Simulation summary

With harmonic transition-state theory on rev-vdW-DF2, we obtain for the step Mo(CO)6* + O* → Mo(CO)5* + CO2* on Mo(110) with a preadsorbed O coverage of 4.6 nm⁻² (lateral cell area: 1.75 nm²) (remark: this method missed its lab check on clean surfaces' barriers; the barrier may be too high, as the path starts above the reactants' lowest state; may be too fast, as any rise to the separated fragments isn't counted) a lg(kf/s⁻¹) at 200 °C, site-normalised, unit coverages of -7.5, a lg(kf/s⁻¹) at 300 °C, site-normalised, unit coverages of -4.0 and a lg(kf/s⁻¹) at 400 °C, site-normalised, unit coverages of -1.5.
Calculations on the reaction CH3C(C)CC(CH)CH3* → CH3C(C)CH* + CH3CC* on Ru(10-11) with harmonic transition-state theory on RPBE//rev-vdW-DF2 yield a lg(k_fwd/s⁻¹) at 200 °C of 4.3, a lg(k_fwd/s⁻¹) at 300 °C of 5.9, a lg(k_fwd/s⁻¹) at 400 °C of 7.0 and a log10 of the reverse rate constant in s⁻¹ at 300 °C, per site at unit coverages of -1.0.